NaBaFe₃O₆ (111) surface [No. 206]
functional: r2SCAN+U
remark: may be polar
specific surface energy: 0.75 J m⁻²